Computed values

Task: estimate the r²SCAN+U result for La2Ti3VO10 (C222).
Answer: mean Bader atomic volume of lanthanum 17.5 Å³, mean Bader atomic volume of titanium 6.9 Å³, mean Bader atomic volume of vanadium 8.7 Å³ and mean Bader atomic volume of oxygen 12.6 Å³